With r2SCAN, we obtain for MoZnGa2 (space group I4/mmm, No. 139) a 4p-projected electron count per Ga site in the occupied bands of 2.4 and a centre of gravity of the occupied Ga 4p states with respect to the Fermi energy of -4.25 eV.
With r2SCAN, we obtain for Pt2Cu2ZnGa2 (space group C2/m, No. 12) a hyperbolic bandwidth of 0.00 eV and a ⟨ε2^inter⟩ (800–2500 nm) of 35.